Calculations on tricarbonyl(trimethylenemethane)ruthenium adsorbed on a full inhibitor layer of aniline (bound by aniline → C6H6N* + ½ H2; 3.5 per nm²), less one molecule per cell, on W(110), with half a layer of O in threefold hollows (2×1) (1.70 nm² cell) with rev-vdW-DF2//r2SCAN+rVV10 (remark: not checked against measurements) yield a molecular adsorption energy (negative if bound) of -0.82 eV. With RPBE//r2SCAN+rVV10, we obtain for the reaction RuO4 → RuO3* + O* on Cl(0.5 ML, fourfold hollow)/Cu(100) in a c(2×2) structure (1.01 nm² cell) (remark: r2SCAN+rVV10 missed its lab check on barriers; a higher saddle may lie on the way; other bonds change too; the saddle may be that of another motion) an activation barrier (from the adsorbed state) of 1.93 eV and a transition-state energy (relative to the separated reactants) of 2.13 eV. Calculations on the reaction Mo(PhEt)2 → Mo(PhEt)* + PhEt (Mo(PhEt)2 = bis(ethylbenzene)molybdenum) on chlorinated monoclinic HfO2(-111), with 2.3 terminal Cl and 6.9 bridging Cl per nm² (1.31 nm² cell, gas at 10 Pa) with transition-state theory on HSE06-D3(BJ)//r2SCAN+rVV10 (remark: r2SCAN+rVV10 missed its lab check on sticking probabilities; a lower path may exist; a spin crossing wasn't calculated; an electron probably moves on adsorption; includes the strain of a crowded layer; its electronic state is in doubt; the saddle may be that of another motion) yield a log10 of the net rate per site in s⁻¹, ignoring competing reactions (150 °C) of -9.1, a log10 of the net rate per site in s⁻¹, ignoring competing reactions (250 °C) of -7.5, a log10 of the net rate per site in s⁻¹, ignoring competing reactions (350 °C) of -6.4 and a log10 of the net rate per site in s⁻¹, ignoring competing reactions (450 °C) of -5.5. With transition-state theory on r2SCAN+rVV10, we obtain for (dimethylamino)dimethyl(octyl)silane adsorbed on clean TiN(100) (1.78 nm² cell, gas at 10 Pa) (remark: not checked against measurements; crowded by its periodic images) a log10 of the equilibrium fractional coverage by the intact molecule, ignoring reactions (250 °C) of -0.2. Calculations on the reaction [C6H5O]* + Ru(tmm)(CO)3 → [C6H5O]Ru(tmm)(CO)2* + CO (Ru(tmm)(CO)3 = tricarbonyl(trimethylenemethane)ruthenium) at a full inhibitor layer of phenol (bound by phenol → C6H5O* + ½ H2; 2.5 per nm²) on Ru (0001), bare (1.57 nm² cell, gas at 10 Pa) with transition-state theory on r2SCAN+rVV10 (remark: not checked against measurements; with estimated vibrations) yield a log10 of the prefactor of the reaction from the adsorbed state in s⁻¹ (250 °C) of 12.5 and a log10 of the rate constant of the reaction from the adsorbed state in s⁻¹ (250 °C) of -4.3. With transition-state theory on ωB97M-V//r2SCAN+rVV10, we obtain for (cyclopentadienyl)tris(dimethylamido)hafnium adsorbed on a full inhibitor layer of octylphosphonic acid (bound by OctPO3H2 + OH* → PC8H18O3* + H2O; 4.1 per nm²), less one molecule per cell, on amorphous SiO$_{2}$ film surface with an areal OH density of 4.1/nm² (1.45 nm² cell) (remark: not checked against measurements; one patch of a glass that a learned potential made; the reference layer relaxed to a lower form; the slab has a lower form; with estimated vibrations) a Arrhenius activation energy of molecular desorption (250 °C) of 0.90 eV, a log10 of the rate constant of molecular desorption in s⁻¹ (150 °C) of 8.4, a log10 of the rate constant of molecular desorption in s⁻¹ (250 °C) of 10.5 and a log10 of the rate constant of molecular desorption in s⁻¹ (350 °C) of 11.8. Calculations on the reaction Mo(CO)6 → Mo(CO)5* + CO* at a full inhibitor layer of 2,2,6,6-tetramethyl-3,5-heptanedione (enol) (bound by Hthd → C11H19O2* + ½ H2; 1.3 per nm²) on Mo (110), bare (1.54 nm² cell, gas at 10 Pa) with transition-state theory on optB88-vdW//r2SCAN+rVV10 (remark: not checked against measurements; from a constrained structure, not a true saddle; the rate leaves out the wait in a deeper state, so may be far too fast; the top may be a constrained point on the way into the layer; with estimated vibrations) yield a log10 of the reverse rate constant in s⁻¹ (250 °C) of -20.5 and a log10 of the reaction probability per collision (250 °C) of -2.4. Calculations on bis(cyclopentadienyl)ruthenium adsorbed on amorphous Si3N4 with 4.3 F and 4.3 NH per nm² (1.16 nm² cell) with transition-state theory on ωB97M-V//r2SCAN+rVV10 (remark: not checked against measurements; one patch of a glass that a learned potential made; the slab has a lower form) yield a Arrhenius activation energy of molecular desorption (250 °C) of 0.63 eV, a log10 of the rate constant of molecular desorption in s⁻¹ (150 °C) of 8.9, a log10 of the rate constant of molecular desorption in s⁻¹ (250 °C) of 10.3, a log10 of the rate constant of molecular desorption in s⁻¹ (350 °C) of 11.3 and a log10 of the rate constant of molecular desorption in s⁻¹ (450 °C) of 12.0. Calculations on the reaction O-[C4H12NSi]* + Mo(NtBu)2(NMe2)2 → O-Mo(NtBu)2(NMe2)* + [C4H12NSi]NMe2 (Mo(NtBu)2(NMe2)2 = bis(tert-butylimido)bis(dimethylamido)molybdenum) at a full inhibitor layer of bis(dimethylamino)dimethylsilane (bound by SiMe2(NMe2)2 + H* → SiC4H12N* + C2H7N; 1.8 per nm²), less one molecule per cell, on amorphous Al$_{2}$O$_{3}$ film surface with an areal OH density of 7.2/nm² (1.11 nm² cell, gas at 10 Pa) with transition-state theory on optB88-vdW//r2SCAN+rVV10 (remark: not checked against measurements; an unconfirmed saddle; crowded by its periodic images; one patch of a glass that a learned potential made; other bonds change too; the slab has a lower form; with estimated vibrations) yield a log10 of the rate constant of the reaction from the adsorbed state in s⁻¹ (250 °C) of -7.2.